DFT results

intermetallic HfRh in P4/mmm by DFT-PBEsol -> lowest optical phonon frequency at Γ (imaginary shown as negative) 146.2 cm^-1